Computed values

1. zincblende CdS [F-43m, cubic], 2 GPa: DFT-PBE birefringence n_∥ − n_⊥ relative to the optic axis 0.000; vs measured: CdS (P63mc) at ambient pressure: size of the birefringence 0.023 (cadmium yellow pigment)